First-principles data

With PET-OMat-S (machine-learned potential), we obtain for Sn2AuNi (space group #164) a formation energy of -0.23 eV per atom.
Calculations on PdCuNi2Co2 (space group #156) (-1% uniaxial strain along [0001]) with DFT-PBE yield an avg. transverse strain εT of 0.243 %.
With PBE+D4, we obtain for Hg2Zn2SeSTe2 (space group P3m1) (+3% uniaxial strain along [0001], other dimensions held) a calculated E_gap of 0.00 eV.
Calculations on Ni3Ir3FeGe (space group #99) with PBE+rVV10L (remark: not the ground state) yield a net magnetization of 0.43 Bohr magnetons per atom.
Calculations on FeMgO3 (space group #148) with DFT (LDA) yield an average DOS within approximately ±0.2 eV of the Fermi level of 0.552 states/eV per atom, a spin polarization near the Fermi level of -99.99 % and a max. atomic spin moment ms of 1.657 Bohr magnetons.
With DFT-PBEsol, we obtain for MgZnGa4O8 (space group F-43m) a hole conductivity effective mass (directional harmonic mean) of 2.401 m₀.
With PET-OMat-S (machine-learned potential), we obtain for SrTi2SnO6 (space group P4/mmm) a volume per atom of 12.3 A^3/atom.
With DFT-PBE, we obtain for NiMnCo2Fe2 (space group #123) an average DOS within approximately ±0.2 eV of the Fermi level of 0.874 states/eV per atom, a spin polarization near the Fermi level of -59.30 % and a max. atomic spin moment ms of 3.137 Bohr magnetons.
With DFT (LDA), we obtain for Cd6S3SeTe2 (space group #25) a hole conductivity effective mass (directional harmonic mean) of 0.133 m₀.
Calculations on Rh5La (space group #191) with DFT-PBEsol yield a calculated E_gap of 0.00 eV. As measured, Rh5La (P6/mmm) has a band gap of 0 eV (a metal, no gap).
With DFT (LDA), we obtain for ZrHf (space group #187) an average DOS within approximately ±0.2 eV of the Fermi level of 0.925 states/eV per atom and an average band velocity magnitude at EF of 3.143 10⁵ m/s.
With DFT (LDA), we obtain for Be2MgAs2 (space group #164) (remark: without LO-TO splitting) a top zone-centre optical mode of 489 cm^-1.
With MACE-MPA-0 (machine-learned potential), we obtain for MgCo2O3 (space group P3m1) (remark: without LO-TO splitting) a top zone-centre optical mode of 529 cm^-1.
With SCAN, we obtain for SiC (space group P-6m2) a calculated E_gap of 0.00 eV. Measurements on SiC (phase not stated) find a band gap of 2.86 eV (indirect).
With MACE-MPA-0 (machine-learned potential), we obtain for ZnLi2OSe (space group #123) (+2.4% uniaxial strain along [100]) an E_strain of 1.986 meV/atom and a σ (uniaxial, tension positive) of 1.970 GPa.
With rigid-ion Morse (force field), we obtain for TiSc2BaO6 (space group #44) a minimum optical phonon frequency ω_min at the Γ point (imaginary modes negative) of 121.7 cm^-1.